Task: estimate the MACE-MPA-0 (machine-learned potential) result for AlGaO3 in R3c (-2% biaxial strain in the (11-20) plane).
Answer: energy relative to the unstrained cell 9.859 meV/atom and mean in-plane stress, positive in tension -8.730 GPa